Computed values

The (110) surface of W-Pt compound WPt$_{4}$ (I4/m) (8.8 Å film) was studied in MGGAC, where its work function equals 4.91 eV. Within HSE06 hybrid DFT, Pd substituting for Pt (site 1 of 2) in RhPt3 (P4/mmm) (under +2.4% of biaxial strain in the (001) plane, 1 in 24) is found to have an electronic DOS in a window of about ±0.4 eV centered on the Fermi energy of 1.177 states/eV per atom. A Ge$_{As}$ center (site 1 of 2) in ordered GaAs$_{0.75}$Sb$_{0.25}$ (Pmm2) (1 in 12) was studied in HSE06 hybrid DFT, where its computed largest spacing between adjacent energy levels near the Fermi level equals 0.766 eV and its computed HOMO-LUMO gap equals 0.000 eV. Measurements on GaAs0.75Sb0.25 (alloy, F-43m) find a band gap of 1.08 eV (film, 300 K, photoemission). titanium nickel phosphide (TiNi$_{4}$P$_{2}$) (P4$_{2}$/mnm) was studied in r2SCAN meta-GGA, where its length of lattice vector a equals 6.776 angstrom, its unit cell dimension c equals 3.513 angstrom, its mass density equals 7.096 g/cm³, its average nearest-neighbor distance ⟨d$_{NN}$⟩ equals 2.253 angstrom and its shortest interatomic distance equals 2.184 angstrom.